Calculated properties

DFT-HSE06 gives a neutral interstitial B atom (B_{i}) in InMg8 (space group I4/mmm) (Mg-rich limit, 27-atom supercell) (remark: doubtful: it includes the strain energy of another functional's geometry) a formation energy of 1.16 eV.

DFT-HSE06 predicts that Pd substituting for Au in LiAuP2 (space group Cc) (1 in 10) has a substitution energy of 0.24 eV.

r2SCAN+D3(BJ) gives the (110) surface of Fr3IrF6 (space group Fm-3m) (13.6 Å film) (remark: doubtful: the cells may differ in a second way, such as a distortion that only some of them made, so their differences needn't come from the stated change) a surface energy of 0.28 J/m2.

MACE-MPA-0 (machine-learned potential) gives Co2FeSi2 (space group Pmma) a highest zone-centre vibration of the computed cell of 395.3 cm⁻¹.

EAM (force field) gives MgPt5Al2 (space group I4/mmm) (remark: doubtful: it relaxed to a cell whose proportions differ from the given one's by over 8%) a bulk modulus of 212 GPa.

optB88-vdW gives PuPt2 (space group Fd-3m) a density of states within about 0.4 eV of the Fermi level of 2.195 states/eV per atom, a spin polarisation near the Fermi level of 79.12 % and a largest spin moment on one atom of 5.167 μB.

DFT-PBEsol gives Mg substituting for In (site 2 of 2) in NaScIn2Cl6 (space group R3) (1 in 8) a substitution energy of -0.48 eV.

EAM (force field) predicts that the (11-20) surface of Ti2Co3Al2 (space group R3m) (4.1 Å film) has a surface energy of 1.64 J/m2.